crystal & system & functional & remark & +4/+3 transition level above the VBM of bixbyite In$_2$O$_3$ [eV] & +3/+2 transition level above the VBM of bixbyite In$_2$O$_3$ [eV] \\
\hline
nitrogen in place of oxygen plus added hydrogen close to where amorphous Al$_2$O$_3$ meets the (001) surface of bixbyite-phase In$_2$O$_3$ & 2.5 Å deep in bixbyite-phase In$_2$O$_3$, relative to interface 1 & HISS & one site in one model; a metastable level in HSE06; the passivant doesn't stay bonded at the defect; the same calculation in HSE06 missed its lab check & 1.81 & 2.13 \\